the Boltzmann equation for a metal (on r²SCAN's electron-phonon coupling, with PBEsol's spin-orbit correction) gives Pd4Ba3Sb4 (space group C2/m, no. 12) an electron mean free path λ at 300 K (r2SCAN, with any SOC correction) of 4.4 nm, a r2SCAN electron-phonon resistivity at 300 K, SOC-corrected where applicable of 68.01 μΩ·cm, a r2SCAN square-wire resistivity ρ (w = 8 nm, T = 300 K, any SOC correction included) of 64.2 μΩ·cm, a Drude relaxation time at 300 K of 8.7 fs, a maximum-to-minimum directional resistivity ratio from r2SCAN with any spin-orbit coupling correction of 2.74 and a ρ_ph(300 K) along the best-conducting direction (r2SCAN, SOC-corrected where applicable) of 46.02 μΩ·cm.
phonons alone in r²SCAN, at 300 K predicts that Zr4CaN5 (space group I4/m, no. 87) has an electron mean free path λ at 300 K (r2SCAN, with any SOC correction) of 5.7 nm and an electron-phonon resistivity ρ_e-ph at T = 300 K of 22.51 μΩ·cm.
the Boltzmann equation for a metal (on r²SCAN's electron-phonon coupling, with PBEsol's spin-orbit correction) predicts that Ti2HfN (space group Cmmm, no. 65) has an electron mean free path λ at 300 K (r2SCAN, with any SOC correction) of 8.8 nm, a r2SCAN electron-phonon resistivity at 300 K, SOC-corrected where applicable of 21.97 μΩ·cm, a r2SCAN square-wire resistivity ρ (w = 8 nm, T = 300 K, any SOC correction included) of 35.1 μΩ·cm, a Drude relaxation time at 300 K of 17.7 fs, a maximum-to-minimum directional resistivity ratio from r2SCAN with any spin-orbit coupling correction of 1.70 and a ρ_ph(300 K) along the best-conducting direction (r2SCAN, SOC-corrected where applicable) of 18.42 μΩ·cm.
phonons alone in r²SCAN, at 300 K predicts that AlMgY (space group P-62m, no. 189) has an electron mean free path λ at 300 K (r2SCAN, with any SOC correction) of 20.7 nm and an electron-phonon resistivity ρ_e-ph at T = 300 K of 36.03 μΩ·cm.
phonons alone in r²SCAN, at 300 K gives Ti6Ga2H (space group Fm-3m) an electron mean free path λ at 300 K (r2SCAN, with any SOC correction) of 3.9 nm and an electron-phonon resistivity ρ_e-ph at T = 300 K of 52.07 μΩ·cm.
phonons alone in r²SCAN, at 300 K predicts that Cd15Mg2K2 (space group R-3m, no. 166) has an electron mean free path λ at 300 K (r2SCAN, with any SOC correction) of 5.5 nm and an electron-phonon resistivity ρ_e-ph at T = 300 K of 35.06 μΩ·cm.
phonons alone in r²SCAN, at 300 K gives Sc4S3 (space group R-3m, no. 166) an electron mean free path λ at 300 K (r2SCAN, with any SOC correction) of 4.5 nm and a r2SCAN electron-phonon resistivity at 300 K, SOC-corrected where applicable of 95.43 μΩ·cm.
the Boltzmann equation for a metal (on r²SCAN's electron-phonon coupling, with PBEsol's spin-orbit correction) gives TaMo2B2 (space group P4/mbm) an electron mean free path λ at 300 K (r2SCAN, with any SOC correction) of 3.6 nm, a r2SCAN electron-phonon resistivity at 300 K, SOC-corrected where applicable of 37.74 μΩ·cm, a r2SCAN square-wire resistivity ρ (w = 8 nm, T = 300 K, any SOC correction included) of 46.7 μΩ·cm, a Drude relaxation time at 300 K of 6.12 fs, a maximum-to-minimum directional resistivity ratio from r2SCAN with any spin-orbit coupling correction of 1.60 and a ρ_ph(300 K) along the best-conducting direction (r2SCAN, SOC-corrected where applicable) of 33.02 μΩ·cm.
phonons alone in r²SCAN, at 300 K gives Sc3LiS4 (space group Cmmm, no. 65) an electron mean free path λ at 300 K (r2SCAN, with any SOC correction) of 5.4 nm and a r2SCAN electron-phonon resistivity at 300 K, SOC-corrected where applicable of 30.53 μΩ·cm.
phonons alone in r²SCAN, at 300 K gives InTi2N MAX phase an electron mean free path λ at 300 K (r2SCAN, with any SOC correction) of 6.5 nm and a r2SCAN electron-phonon resistivity at 300 K, SOC-corrected where applicable of 33.76 μΩ·cm.
the Boltzmann equation for a metal (on r²SCAN's electron-phonon coupling, with PBEsol's spin-orbit correction) gives PdPt2Si (space group Cmcm, no. 63) an electron mean free path λ at 300 K (r2SCAN, with any SOC correction) of 6.9 nm, an electron-phonon resistivity ρ_e-ph at T = 300 K of 19.55 μΩ·cm, a r2SCAN square-wire resistivity ρ (w = 8 nm, T = 300 K, any SOC correction included) of 29.9 μΩ·cm, a τ_Drude (300 K, r2SCAN, SOC-corrected where applicable) of 11.0 fs, a maximum-to-minimum directional resistivity ratio from r2SCAN with any spin-orbit coupling correction of 1.23 and a ρ_ph(300 K) along the best-conducting direction (r2SCAN, SOC-corrected where applicable) of 17.16 μΩ·cm.
phonons alone in r²SCAN, at 300 K predicts that YB2C2 (space group P4/mbm, no. 127) has an electron mean free path λ at 300 K (r2SCAN, with any SOC correction) of 9.9 nm and a r2SCAN electron-phonon resistivity at 300 K, SOC-corrected where applicable of 16.88 μΩ·cm.
phonons alone in r²SCAN, at 300 K gives Ti5Al2N3 (space group R-3m, no. 166) an electron mean free path λ at 300 K (r2SCAN, with any SOC correction) of 5.1 nm and an electron-phonon resistivity ρ_e-ph at T = 300 K of 42.89 μΩ·cm.
the Boltzmann equation for a metal (on r²SCAN's electron-phonon coupling, with PBEsol's spin-orbit correction) predicts that InCdAc (space group C2/m, no. 12) has an electron mean free path λ at 300 K (r2SCAN, with any SOC correction) of 5.9 nm, a r2SCAN electron-phonon resistivity at 300 K, SOC-corrected where applicable of 64.54 μΩ·cm, a r2SCAN square-wire resistivity ρ (w = 8 nm, T = 300 K, any SOC correction included) of 90.4 μΩ·cm, a Drude relaxation time at 300 K of 10.5 fs, a maximum-to-minimum directional resistivity ratio from r2SCAN with any spin-orbit coupling correction of 1.93 and a ρ_ph(300 K) along the best-conducting direction (r2SCAN, SOC-corrected where applicable) of 51.03 μΩ·cm.
In experiments on ZrGe2 (Cmcm), the resistivity is 41.5 μΩ cm. phonons alone in r²SCAN, at 300 K predicts that ZrGe2 (space group Cmcm, no. 63) has an electron mean free path λ at 300 K (r2SCAN, with any SOC correction) of 10.4 nm and an electron-phonon resistivity ρ_e-ph at T = 300 K of 26.77 μΩ·cm.
the Boltzmann equation for a metal (on r²SCAN's electron-phonon coupling, with PBEsol's spin-orbit correction) gives IrPtTe3 (space group R-3m, no. 166) an electron mean free path λ at 300 K (r2SCAN, with any SOC correction) of 4.7 nm, a r2SCAN electron-phonon resistivity at 300 K, SOC-corrected where applicable of 41.85 μΩ·cm, a r2SCAN square-wire resistivity ρ (w = 8 nm, T = 300 K, any SOC correction included) of 45.3 μΩ·cm, a τ_Drude (300 K, r2SCAN, SOC-corrected where applicable) of 7.8 fs, a ρ_max/ρ_min over crystal directions of 4.14 and an electron-phonon resistivity at 300 K along the direction of highest conductivity of 31.28 μΩ·cm.
the Boltzmann equation for a metal (on r²SCAN's electron-phonon coupling, with PBEsol's spin-orbit correction) predicts that Cu3SI2 (space group Imm2) has an electron mean free path λ at 300 K (r2SCAN, with any SOC correction) of 4.1 nm, an electron-phonon resistivity ρ_e-ph at T = 300 K of 66.96 μΩ·cm, a r2SCAN square-wire resistivity ρ (w = 8 nm, T = 300 K, any SOC correction included) of 79.7 μΩ·cm, a τ_Drude (300 K, r2SCAN, SOC-corrected where applicable) of 12.0 fs, a maximum-to-minimum directional resistivity ratio from r2SCAN with any spin-orbit coupling correction of 1.39 and a ρ_ph(300 K) along the best-conducting direction (r2SCAN, SOC-corrected where applicable) of 56.17 μΩ·cm.
phonons alone in r²SCAN, at 300 K predicts that Sc5AsS4 (space group Immm, no. 71) has an electron mean free path λ at 300 K (r2SCAN, with any SOC correction) of 3.8 nm and a r2SCAN electron-phonon resistivity at 300 K, SOC-corrected where applicable of 31.86 μΩ·cm.